{"formula": "beta-trisilicon tetranitride", "sg": "P6₃/m, No. 176", "case": "Ir on the Si site, charge -2, spin 1/2, about C1 symmetry, nucleus: N with 3 Si at 1.73 to 1.78 Å, 3.09 Å from the atom with the most spin", "xc": "r²SCAN on HSE06 geometries", "remark": "the ground state is unsure; in a test radical the isotropic part was over 25% off the all-electron value", "isotropic ¹⁴N hfcc [MHz]": 16.4, "dipolar hyperfine coupling T of ¹⁴N (A∥ = A_iso + 2T) [MHz]": 2.44}
{"formula": "gas-phase protolysis Ta((CH3)3CN)(N(CH3)2)3 + CH3CH(CH3)OH → Ta(CH3CH(CH3)O)((CH3)3CN)(N(CH3)2)2 + HN(CH3)2", "xc": "transition-state theory with Eckart tunneling on ωB97M-V//ωB97X-D3(BJ)", "remark": "this method missed its lab check on rates; overstated, as the saddle lies below the reactants", "log10 of the per-collision reaction probability at 100 °C in the high-pressure limit": -2.8, "log10 of the per-collision reaction probability at 200 °C in the high-pressure limit": -3.7, "log10 of the per-collision reaction probability at 300 °C in the high-pressure limit": -4.3, "log10 of the per-collision reaction probability at 400 °C in the high-pressure limit": -4.6}
{"formula": "α-cristobalite SiO₂(101) slab with single (Q3) silanols at a coverage of 4.9 nm⁻²", "case": "N atom (in C12H29HfN3; bonded to 2 C and Hf; N-C 1.46 Å, N-Hf 2.02 Å; one of 2 alike) of the adsorbed product of the step O-Hf(NEt2)3* + H → O-Hf(NEt2)2(NEtCHMe)* + H2 (earlier: Hf(NEt2)4 binds at O-H and loses NEt2 as HNEt2), coverage 0.61 × 10¹⁴ cm⁻²", "xc": "HSE06 ΔSCF on r²SCAN+rVV10 geometries", "remark": "not checked against measurements; the product may have lower forms", "N 1s BE shift from N bonded to 2 C and Hf in gas-phase TDEAH precursor [eV]": 0.09}
{"formula": "Sc–O scission reaction between HF and a water-solvated scandium silicate cluster (Sc(OH)₂(H₂O)-OSi(OH)₃)", "case": "extra explicit waters: 3, etchant: 1 M, path: new group binds to the metal first", "xc": "ωB97M-V/SMD//B3LYP-D4", "remark": "this method missed its lab check; the change with temperature is unreliable; the metal has fewer neighbors than in many solids, so may react far more easily than its film; the metal may hold too few waters; ωB97M-V's barriers on metals are below measured ones; forms with a further bridge, which can be much lower, were left out", "largest free energy barrier at 80 °C measured from the reactants or any preceding minimum [kJ/mol]": 55.7, "base-10 logarithm of the per-bond Eyring rate in s⁻¹ at 80 °C and an etchant concentration of 1 mol L⁻¹": 4.6}
{"formula": "gaseous Rh(allyl)(CO)3", "case": "name: (allyl)tricarbonylrhodium", "xc": "G0W0@ωB97X-D3(BJ)//ωB97X-D3(BJ)", "remark": "not checked against measurements", "binding energy of the occupied level numbered 13 from the HOMO, degenerate sets counted once [eV]": 16.7, "binding energy of the occupied level numbered 14 from the HOMO, degenerate sets counted once [eV]": 18.9, "binding energy of the occupied level numbered 15 from the HOMO, degenerate sets counted once [eV]": 18.9, "binding energy of the occupied level numbered 16 from the HOMO, degenerate sets counted once [eV]": 19.1, "binding energy of the occupied level numbered 17 from the HOMO, degenerate sets counted once [eV]": 21.9, "binding energy of the occupied level numbered 18 from the HOMO, degenerate sets counted once [eV]": 25.4}
{"formula": "the reaction AlCl3* → AlCl2* + Cl* on Al/Sc-terminated Al3Sc(111) precovered with 5.2 I per nm²", "case": "1.16 nm² cell", "xc": "harmonic transition-state theory on optB88-vdW//rev-vdW-DF2", "remark": "the same calculation in rev-vdW-DF2 missed its lab check on clean surfaces' barriers; the saddle has no imaginary mode on a rigid slab; the layer rearranges into a higher form than its reference, and a lower one may exist; may be too fast, as any rise to the separated fragments isn't counted", "log10 of the forward rate constant in s⁻¹ at 200 °C": 7.9, "log10 of the forward rate constant in s⁻¹ at 300 °C": 8.7, "log10 of the forward rate constant in s⁻¹ at 400 °C": 9.2}
{"formula": "water attack on cluster-modeled SiO₂ (SiF₃-OSi(OH)₃) with Si-O bond rupture in aqueous solution", "case": "model with 6 extra explicit waters, reacting associatively in pure water", "xc": "B3LYP-D4/C-PCM", "remark": "this method missed its lab check", "free-energy increase ΔG at 25 °C between the two states identified by ωB97M-V as setting the barrier [kJ/mol]": 33.8}
{"formula": "reaction Ti(N(CH3)2)2Cl2* → Ti(CH3NCH2)(N(CH3)2)Cl2* + H* on Si-terminated C54-TiSi2(111) precovered with 3.7 N(CH3)2 per nm²", "case": "cell cross-section 1.36 nm^2", "xc": "rev-vdW-DF2", "C-H bond length in the transition state (breaking bond) [Å]": 1.95, "magnitude of the imaginary vibrational wavenumber at the saddle point, slab kept rigid [cm^-1]": 132, "net atomic Bader charges summed over the adsorbate in the transition state [e]": -0.56, "ZPE(TS) − ZPE(reactant state) [eV]": -0.16}
{"formula": "Si2ON2", "sg": "Cmc21", "case": "Bi on Si's site", "xc": "DD-RSH-CAM", "remark": "spin-orbit coupling matters here, and is left out; the host's gap may be too wide; this method missed its lab check", "(-1/-3) charge transition level above the VBM [eV]": 6.82, "(-1/-3) charge transition level below the CBM [eV]": 1.31}
{"formula": "4H-SiC", "sg": "P63mc", "case": "Y on Si's site, on the quasi-cubic site of Si, net spin 1 μB at charge 0 and 0 μB at charge -1", "xc": "r²SCAN + one-dimensional multiphonon theory with HSE06 coupling", "remark": "from an extrapolated curve; other routes probably dominate; such values missed their lab check badly, and real capture can be far faster", "direct multiphonon hole capture cross-section at 300 K, charge state -1 [cm²]": 1.5e-14}
{"formula": "anatase TiO2 with 1 La for Ti and 1 Ta for Ti in 8 formula units", "case": "lowest arrangement found, stress-free, space group P1, the ideal anatase cell's axes a ≤ b", "xc": "r²SCAN+rVV10", "remark": "this method missed its lab check; the cell is polar, so this may be a frozen ferroelectric's response", "soft-mode share of the c-axis lattice permittivity": 0.21}
{"formula": "an N dangling bond (backed by two Al and one Ga) near the interface of SiO2 on the polar faces of Al0.25Ga0.75N", "case": "0.8 Å into the Al0.25Ga0.75N from interface 2, the N face, (000-1), of Al0.25Ga0.75N against SiO2, total charge 0, reaction: N-H + H′2 → N-H′ + HH′", "xc": "r²SCAN + harmonic transition-state theory", "remark": "one path at one site in one model; only H's modes are counted; no tunnelling; not checked against measurements", "deuterium kinetic isotope effect (kH/kD) on the forward rate constant at 125 °C": 3.3, "deuterium kinetic isotope effect (kH/kD) on the forward rate constant at 400 °C": 2.6, "factor by which the reverse reaction is faster with hydrogen than with deuterium at 125 °C": 3.3, "factor by which the reverse reaction is faster with hydrogen than with deuterium at 400 °C": 2.6}
{"formula": "CH₃NH₂ adsorbed on the Al-terminated NiAl(100) surface", "xc": "detailed balance with unit sticking on optB88-vdW//rev-vdW-DF2", "remark": "the same calculation in rev-vdW-DF2 missed its lab check on binding energies", "base-10 logarithm of the desorption rate constant in s⁻¹ at 200 °C": 1.8, "base-10 logarithm of the desorption rate constant in s⁻¹ at 300 °C": 4.3, "base-10 logarithm of the desorption rate constant in s⁻¹ at 400 °C": 6.1}
{"formula": "gaseous SiCl(NMe2)", "case": "name: chloro(dimethylamido)silicon", "xc": "G0W0@ωB97X-D3(BJ)//ωB97X-D3(BJ)", "binding energy of the occupied level numbered 7 from the HOMO, degenerate sets counted once [eV]": 14.4, "binding energy of the occupied level numbered 8 from the HOMO, degenerate sets counted once [eV]": 15.0, "binding energy of the occupied level numbered 9 from the HOMO, degenerate sets counted once [eV]": 15.9, "binding energy of the occupied level numbered 10 from the HOMO, degenerate sets counted once [eV]": 16.2, "binding energy of the occupied level numbered 11 from the HOMO, degenerate sets counted once [eV]": 17.4}
{"formula": "reaction Si(OH)₃-SiF₃ + HF₂⁻ (Si-Si cleavage, aqueous, Si cluster model)", "case": "microsolvated by 3 extra waters, 1 mol/L etchant, associative route", "xc": "B3LYP-D4/C-PCM", "remark": "this method missed its lab check", "free-energy increase ΔG at 25 °C between the two states identified by ωB97M-V as setting the barrier [kJ/mol]": 30.5}
{"formula": "gaseous Pd(OH)(hfac)", "case": "name: (hexafluoroacetylacetonato)(hydroxo)palladium", "xc": "binary-encounter-Bethe (BEB) theory on G0W0 levels//ωB97X-D3(BJ)", "remark": "not checked against measurements", "maximum total EI cross section [Å²]": 25.7, "electron ionization (EI) cross-section peak energy [eV]": 102}